DFT results

According to r²SCAN, HfTi3TaN5 (space group Cm) has a volumetric mass density of 9.32 g/cm³, an E_hull (compound itself excluded from the hull) of 69 meV/atom, a cohesive energy Ec of 6.98 eV/atom and a DOS at EF of 0.35 per eV per atom.

At the r²SCAN level, VS (space group Pnma) (no spin) shows a volumetric mass density of 5.10 g/cm³, a cohesive energy Ec of 4.85 eV/atom and a DOS at EF of 0.897 per eV per atom. As measured, VS (hexagonal, P63/mmc) has a density of 4.89 g/cm³ (theoretical density).